Computed values

Calculations on tetragonal Tm2Ge2O7 with r²SCAN yield a bulk modulus K of 159 GPa.
Calculations on a (201) slab of orthorhombic Zr3Ni2Si3 (Pnma) (no spin) with r²SCAN yield an E_surf of 1.75 J/m2.
Calculations on hexagonal Cu3Cd2Ga (P6_3/mmc) with r²SCAN yield a ΔEf of -0.07 eV per atom.
Calculations on rhombohedral NaScTe2 (R-3m) with r2SCAN+rVV10 yield a ρ of 4.72 g cm⁻³, an energy above the convex hull of competing phases of -96 meV per atom and an E_coh of 3.99 eV per atom.
With r²SCAN, we obtain for tetragonal Zr4Ta4C7 (I4/mmm) a calculated VBM–CBM gap of 0.00 eV.
Calculations on monoclinic Sc5Ge2S3 (C2/m) with r²SCAN yield a rigidity modulus of 64 GPa and a Young's modulus of 155 GPa.
Calculations on Be2GaGeSiN5 (P21) with DD-RSH-CAM with spin-orbit coupling yield a calculated VBM–CBM gap of 6.08 eV.
Calculations on K3DySc2O6 (C2/m) with HSE yield a ρ of 4.46 g cm⁻³ and an energy above the convex hull of competing phases of 14 meV per atom.
With r2SCAN+rVV10, we obtain for orthorhombic ordered ZnSn0.5Ge0.5N2 (Pmn2_1) a ΔEf of -0.26 eV per atom.
Calculations on monoclinic GdHg23Cd8PS31 (Cm) with r2SCAN+rVV10 (remark: the magnetic order is undecided) yield a maximum local moment m_max of 6.97 Bohr magnetons, a saturation magnetization of 0.05 T and a FM stabilisation energy against the most favourable competing order of 0.0 meV per magnetic atom.
With r²SCAN, we obtain for the (101) surface of KPtGa6 (P4/mmm) an E_surf of 0.73 J/m2.
With r²SCAN, we obtain for neutral V(N) in trigonal Zr9C2N4 (P-3c1) (N-rich) a formation energy E_f of 3.76 eV.
With r²SCAN, we obtain for a (100) slab of orthorhombic Li4Ta3Mo4Re3N16 (Amm2) (remark: may be polar) an E_surf of 2.29 J/m2.
Calculations on monoclinic Ni3Pd (C2/m) with r²SCAN yield a calculated VBM–CBM gap of 0.00 eV.
Calculations on skutterudite CoAs3 with r²SCAN yield a rigidity modulus of 97 GPa and a Young's modulus of 231 GPa.
Calculations on trigonal Nb2CSe2 (P-3m1) with r2SCAN+rVV10 yield a ΔEf of -0.92 eV per atom.
Calculations on the (10-13) surface of Hf2Zr6N (P-3m1) with r²SCAN yield an electron work function of 3.82 eV.
Calculations on neutral V(Bi) in orthorhombic CaY4AgAlBi (Fmmm) with r²SCAN yield a vacancy-induced change in total magnetic moment of 0.00 Bohr magnetons.
With r²SCAN, we obtain for the (212) surface of MgIr3Ge2 (Pnma) an electron work function of 4.71 eV.
Calculations on rhombohedral Mg2PdGeO6 (R3) with r2SCAN+rVV10 yield a total magnetic moment per atom of 0.00 Bohr magnetons per atom.
Calculations on CaLaTe2 (P4/mmm) (face: (0 0 1)) with r2SCAN+rVV10 (remark: 100% if the elements aren't told apart) yield an area fraction of the dominant facet family in the Wulff shape of 67 %.
With G0W0 with the Bethe-Salpeter equation (from r2SCAN), we obtain for PbMg31Zn8O40 (I4/m) (remark: estimated for the indirect exciton, with the direct one at 3.92 eV) a calculated Eg^opt (G0W0+BSE) of 3.74 eV.
With r²SCAN, we obtain for RbNaSm2O4 (P63/mmc) a rigidity modulus of 46 GPa and a Young's modulus of 117 GPa.
Calculations on rhombohedral ZrV4O12 (R-3) with r2SCAN+U yield a ΔEf of -2.56 eV per atom.